DFT results

When Ga4InAgTe4Se4 (P-42m, No. 111) is calculated with r²SCAN, the highest phonon frequency at q = 0 for the cell used in the calculation is 257.4 cm^-1.